MoOCl2 adsorbed on Mo(321) by RPBE//rev-vdW-DF2 (remark: the same calculation in rev-vdW-DF2 missed its lab check on binding energies; some starts fell apart, so it may be short-lived) => adsorption free energy in the harmonic approximation at 200 °C and 10 Pa -2.92 eV, adsorption free energy in the harmonic approximation at 300 °C and 10 Pa -2.62 eV, adsorption free energy in the harmonic approximation at 400 °C and 10 Pa -2.32 eV
Ru(0001) with adsorbed O2 by rev-vdW-DF2 (remark: this method missed its lab check on binding energies; some starts fell apart, so it may be short-lived) => adsorption free energy in the harmonic approximation at 200 °C and 10 Pa 0.16 eV, adsorption free energy in the harmonic approximation at 300 °C and 10 Pa 0.39 eV, adsorption free energy in the harmonic approximation at 400 °C and 10 Pa 0.62 eV
SiCl3I adsorbed on Si/Ti-terminated C54-TiSi2(131) (axes a < b < c) by RPBE//rev-vdW-DF2 (remark: the same calculation in rev-vdW-DF2 missed its lab check on binding energies; an adsorbate has partly split; some starts fell apart, so it may be short-lived) => adsorption free energy in the harmonic approximation at 200 °C and 10 Pa 0.44 eV, adsorption free energy in the harmonic approximation at 300 °C and 10 Pa 0.69 eV, adsorption free energy in the harmonic approximation at 400 °C and 10 Pa 0.93 eV
adsorbed PH3 on Si-terminated tetragonal MoSi2(112) by rev-vdW-DF2 (remark: this method missed its lab check on binding energies) => adsorption free energy in the harmonic approximation at 200 °C and 10 Pa 0.51 eV, adsorption free energy in the harmonic approximation at 300 °C and 10 Pa 0.72 eV, adsorption free energy in the harmonic approximation at 400 °C and 10 Pa 0.94 eV
Ir(111) with adsorbed SiH3Cl by optB88-vdW//rev-vdW-DF2 (remark: the same calculation in rev-vdW-DF2 missed its lab check on binding energies; some starts fell apart, so it may be short-lived) => adsorption free energy in the harmonic approximation at 200 °C and 10 Pa 0.63 eV, adsorption free energy in the harmonic approximation at 300 °C and 10 Pa 0.84 eV, adsorption free energy in the harmonic approximation at 400 °C and 10 Pa 1.06 eV
CoCl2(ads) on CoSi2(111) with Si termination by r2SCAN+rVV10//rev-vdW-DF2 (remark: the same calculation in rev-vdW-DF2 missed its lab check on binding energies) => adsorption free energy in the harmonic approximation at 200 °C and 10 Pa -1.63 eV, adsorption free energy in the harmonic approximation at 300 °C and 10 Pa -1.36 eV, adsorption free energy in the harmonic approximation at 400 °C and 10 Pa -1.09 eV
adsorbed SiCl3OH on Si-terminated tetragonal WSi2(112) by optB88-vdW//rev-vdW-DF2 (remark: the same calculation in rev-vdW-DF2 missed its lab check on binding energies) => adsorption free energy in the harmonic approximation at 200 °C and 10 Pa 0.66 eV, adsorption free energy in the harmonic approximation at 300 °C and 10 Pa 0.91 eV, adsorption free energy in the harmonic approximation at 400 °C and 10 Pa 1.16 eV
AlCl on the mixed aluminum/nickel-terminated NiAl (110) surface by rev-vdW-DF2 (remark: this method missed its lab check on binding energies) => adsorption free energy in the harmonic approximation at 200 °C and 10 Pa -1.16 eV, adsorption free energy in the harmonic approximation at 300 °C and 10 Pa -0.92 eV, adsorption free energy in the harmonic approximation at 400 °C and 10 Pa -0.69 eV
HCl adsorbed on Si/Ti-terminated Ti5Si3(0001) by optB88-vdW//rev-vdW-DF2 (remark: the same calculation in rev-vdW-DF2 missed its lab check on binding energies; the program warned about an electronic state) => adsorption free energy in the harmonic approximation at 200 °C and 10 Pa 0.51 eV, adsorption free energy in the harmonic approximation at 300 °C and 10 Pa 0.71 eV, adsorption free energy in the harmonic approximation at 400 °C and 10 Pa 0.91 eV
CH3CN on the mixed nickel/silicon-terminated NiSi (111) surface by rev-vdW-DF2 (remark: this method missed its lab check on binding energies) => adsorption free energy in the harmonic approximation at 200 °C and 10 Pa -0.54 eV, adsorption free energy in the harmonic approximation at 300 °C and 10 Pa -0.26 eV, adsorption free energy in the harmonic approximation at 400 °C and 10 Pa 0.01 eV
SiH3CH3(ads) on PtSi(011) (b < a < c setting) with outermost Si layer by r2SCAN+rVV10//rev-vdW-DF2 (remark: the same calculation in rev-vdW-DF2 missed its lab check on binding energies) => adsorption free energy in the harmonic approximation at 200 °C and 10 Pa 0.72 eV, adsorption free energy in the harmonic approximation at 300 °C and 10 Pa 0.92 eV, adsorption free energy in the harmonic approximation at 400 °C and 10 Pa 1.12 eV
F adatom on Si-terminated TaSi2(10-12) by RPBE//rev-vdW-DF2 (remark: the same calculation in rev-vdW-DF2 missed its lab check on binding energies) => adsorption free energy in the harmonic approximation at 200 °C and 10 Pa -3.69 eV, adsorption free energy in the harmonic approximation at 300 °C and 10 Pa -3.49 eV, adsorption free energy in the harmonic approximation at 400 °C and 10 Pa -3.28 eV